Computed values

Compound & Symmetry & Case & Functional & Magnetic moment of Cr at the transition state [μ_B] \\
\hline
diniobium nitride & No. 162 & vacancy-mediated migration of Cr, Nb-site substitutional–vacancy pair, vacancy also on the Nb site & PBEsol on r2SCAN geometries & 0 \\